Calculated properties

We ran HSE06@PBE on rhombohedral B6P [R-3m, No. 166] (+2% biaxial strain in the (10-10) plane, other dimensions held) and found that its theoretical E_gap is 3.2 eV. Experimentally, unstrained B6P (R-3m) has a band gap of 3.3 eV (300 K, indirect).
We ran DFT (LDA) on triclinic PtPdSe2S2 [P-1, No. 2] (-3% uniaxial strain along [001], other dimensions held) and found that its theoretical E_gap is 0.0 eV.
When orthorhombic Mg3Cu2O5 [Immm, No. 71] is calculated with DFT-HSE06, the theoretical E_gap is 0.0 eV.
When CsRbFe4As4 [Cmmm] (-2.4% biaxial strain in the (100) plane) is calculated with DFT (LDA), the theoretical E_gap is 0.0 eV.
When a 2D sheet of HfSeTe (on the lattice of VSeTe) is calculated with DFT-HSE06, the theoretical E_gap is 0.0 eV.
We ran DFT-PBE on AgNaCl2 [R-3m] (on the lattice of AgCuCl2) and found that its theoretical E_gap is 2.6 eV.
We ran PBE0 on Pt3S2Se4 [C2/m] (-2.4% biaxial strain in the (001) plane, other dimensions held) and found that its theoretical E_gap is 0.6 eV.
When tetragonal Na6AsPSe8 [P-4, No. 81] (-0.75% biaxial strain in the (001) plane) is calculated with HSE06@PBE, the theoretical E_gap is 1.5 eV.
When hexagonal Rb2Te [P63/mmc, No. 194] (at 6 GPa) is calculated with GW (G0W0@LDA), the theoretical E_gap is 3.4 eV. Measurements on Rb2Te (phase not stated) at ambient pressure find a band gap of 3.3 eV.
When tetragonal Li2NiH4 [I4/mmm, No. 139] (on the lattice of Li2PdH4) is calculated with DFT-HSE06, the theoretical E_gap is 2.0 eV.
We ran DFT-PBE on hexagonal AgAl4 [P-6m2, No. 187] (+1% biaxial strain in the (11-20) plane) and found that its theoretical E_gap is 0.0 eV.
We ran DFT-PBEsol on Si5Ge2CSn2 [Imm2] and found that its theoretical E_gap is 0.0 eV.
We ran HSE06@PBE on monoclinic SnSi11 [Cm, No. 8] (remark: doubtful: the step to a band edge, which was taken from another method's bands, may not hold here) and found that its theoretical E_gap is 0.8 eV.
We ran GW (G0W0@PBE) on cubic CaZrO3 (at 1.5 GPa) and found that its theoretical E_gap is 5.1 eV.
When tetragonal CsRb3I2Br2 [I4/mmm, No. 139] is calculated with rSCAN, the theoretical E_gap is 4.3 eV.
We ran HSE06+D3(BJ) on alpha-KHF2 (-0.75% uniaxial strain along [110]) and found that its theoretical E_gap is 9.4 eV.
When tetragonal MnPt5Ni6 [P4/mmm, No. 123] (+2% biaxial strain in the (001) plane, other dimensions held) is calculated with DFT-r2SCAN, the theoretical E_gap is 0.0 eV.
When high tridymite (SiO2) is calculated with HSE06@PBE, the theoretical E_gap is 7.2 eV. Measurements on SiO2 (phase not stated) find a band gap of 9.0 eV (indirect).
We ran DFT-PBE on hexagonal Cu2InGaO4 [P-6m2, No. 187] (-0.75% uniaxial strain along [0001]) and found that its theoretical E_gap is 0.4 eV.
When hexagonal Ca2PH [P-6m2, No. 187] (at 6 GPa) is calculated with DFT (LDA), the theoretical E_gap is 1.3 eV.
We ran RPBE on hcp Y (at 8 GPa) and found that its theoretical E_gap is 0.0 eV. As measured, Y (α, P63/mmc) at ambient pressure has a band gap of 0 eV (a metal, no gap).
When a 2D sheet of ZrTi3Te4P2 (+3% biaxial strain in its plane) is calculated with DFT-PBEsol, the theoretical E_gap is 0.0 eV.
When Ta2Mo2S7Se [P3m1] (+1.5% biaxial strain in the (0001) plane, other dimensions held) is calculated with DFT (LDA), the theoretical E_gap is 0.0 eV.
We ran PBE0 on orthorhombic Zn5SSe2Te2 [Imm2, No. 44] and found that its theoretical E_gap is 2.6 eV.